Calculated properties

## amorphous In-Zn oxide (In:Zn = 1:5), Zn atom (bonded to 4 O; to 5 O without the defect; 3.95 Å from the defect) at an O vacancy (charge +2; the missing O was bonded to 2 In and 2 Zn; nearest metals In at 1.8 Å, Zn at 2.2 Å, Zn at 2.5 Å, In at 2.9 Å and Zn at 3.2 Å)
HSE06 on r2SCAN geometries results
remark: such values missed their lab check; a learned potential made the glass
quadrupole coupling C_Q of ⁶⁷Zn: 23.0 MHz

## a-InGaZnO (In:Ga:Zn = 1:1:2), Zn atom (bonded to 4 O; 3.59 Å from the defect) at an O vacancy holding two H (charge +2; as one H on metal and a hydroxyl; the missing O was bonded to 1 In and 3 Zn; nearest metals Zn at 2.0 Å, Zn at 2.0 Å, In at 2.1 Å, Zn at 2.4 Å and Zn at 3.6 Å)
r2SCAN results
remark: such values missed their lab check; a learned potential made the glass
quadrupole coupling C_Q of ⁶⁷Zn: -25.4 MHz
field-gradient asymmetry η: 0.56

## a-InGaZnO (In:Ga:Zn = 1:1:4), Zn atom (bonded to 4 O at 1.89 to 1.98 Å), defect-free quenched configuration #3
r2SCAN with semicore states results
remark: such values missed their lab check; a learned potential made the glass
quadrupole coupling C_Q of ⁶⁷Zn: -13.3 MHz

## a-InGaZnO4 (cooling rate 270 K/ps), Zn atom (bonded to 5 O; to 6 O without the defect; 3.58 Å from the defect) at an O vacancy (charge +2; the missing O was bonded to 3 In and 1 Zn; nearest metals In at 1.8 Å, Zn at 2.2 Å, In at 2.4 Å, In at 2.6 Å and Zn at 3.3 Å)
r2SCAN results
remark: such values missed their lab check; a learned potential made the glass; includes a lasting rearrangement of the glass
quadrupole coupling C_Q of ⁶⁷Zn: -16.9 MHz
field-gradient asymmetry η: 0.81

## a-InGaZnO (In:Ga:Zn = 1:3:6), Zn atom (bonded to 4 O; 3.14 Å from the defect) at an O vacancy (charge +2; the missing O was bonded to 2 Ga and 2 Zn; nearest metals Zn at 2.4 Å, Ga at 2.4 Å, Zn at 2.5 Å, Ga at 3.0 Å and Zn at 3.1 Å)
HSE06 on r2SCAN geometries results
remark: such values missed their lab check; a learned potential made the glass
quadrupole coupling C_Q of ⁶⁷Zn: -25.3 MHz

## a-InGaZnO (In:Ga:Zn = 5:1:6), Zn atom (with a share of the trapped electrons; neighbours O at 1.90, 1.93 and 2.05 Å; nearest metal In at 2.64 Å; 4.1 Å from the defect) at interstitial H (charge -1; as a hydroxyl; nearest metals Zn at 2.1 Å, In at 2.4 Å, Zn at 2.5 Å, Zn at 2.6 Å and Zn at 2.9 Å)
r2SCAN results
remark: such values missed their lab check; a learned potential made the glass; the structure isn't a minimum in HSE06; it may ionize in a larger cell; metals trap two of the electrons, and in HSE06 such forms are almost never as stable as charge +1; includes a lasting rearrangement of the glass
quadrupole coupling C_Q of ⁶⁷Zn: -20.8 MHz
field-gradient asymmetry η: 0.67

## a-InGaZnO (In:Ga:Zn = 2:1:1), Zn atom (bonded to 4 O at 1.94 to 2.05 Å), defect-free quenched configuration #3
r2SCAN results
remark: such values missed their lab check; a learned potential made the glass
quadrupole coupling C_Q of ⁶⁷Zn: 22.1 MHz
field-gradient asymmetry η: 0.50

## amorphous indium-zinc oxide (1:3 In:Zn), Zn atom (bonded to 5 O; to 4 O without the defect; 3.66 Å from the defect) at an O vacancy (charge 0; the missing O was bonded to 2 In and 2 Zn; nearest metals Zn at 1.5 Å, In at 1.9 Å, In at 2.4 Å, Zn at 2.6 Å and Zn at 3.0 Å)
LAK on r2SCAN geometries results
remark: such values missed their lab check; a learned potential made the glass; it may ionize in a larger cell; includes a lasting rearrangement of the glass
quadrupole coupling C_Q of ⁶⁷Zn: -18.3 MHz